Formula & Case & Method & Remark & Result \\
\hline
fluorine-terminated silicon (100) in the 2×1 reconstruction (one F at each end of every dimer) & one impact of a neutral 5 eV Cl atom, vertical incidence, aimed 0.1 Å from the highest Si, line passing 0.59 Å from an F at z = +1.5 Å and 0.10 Å from an Si at z = 0 (z up from the top), slab 0 K & r2SCAN+rVV10 on r2SCAN geometries & not checked against measurements; one trajectory, not a mean & lasting energy change (of the relaxed slab holding the Cl and whatever left it, at rest, over the untouched slab and the free projectile) -2.21 eV \\
non-crystalline SiO$_{2}$ with F, in reconstructed form & one impact of a neutral 25 eV Ar atom, incident along the normal, aimed at a point 0.1 Å from the highest atom, which is F, on a line that passes 0.10 Å from F 0.8 Å above the top and 1.02 Å from Si 0.4 Å below the top, slab at 0 K & RPBE on r2SCAN geometries & not checked against measurements; a longer run might end differently; the slab is thin for this impact; one trajectory, not a mean; a learned potential made the glass & lasting energy change (of the relaxed slab and whatever left it, at rest, over the untouched slab and the free projectile) 4.61 eV \\